## PtTaTe<sub>5</sub> in Cmcm, 2D sheet, number of layers: 2
rev-vdW-DF2 results
work function: 4.91 eV

## KMnTe<sub>2</sub> in I-4m2, (100)-oriented surface, 8.5-Å-thick slab
r²SCAN results
work function: 4.64 eV

## Mo<sub>4</sub>Ta<sub>3</sub>, slab model of the (001) surface, around 11 Å thick, {100} surface in the parent cubic setting, substitutional W on the outermost Mo sites
r²SCAN results
work function: 4.19 eV

## Sc3TeSe in P21/m, (010) surface, 7.8 Å film
TASK results
work function: 2.86 eV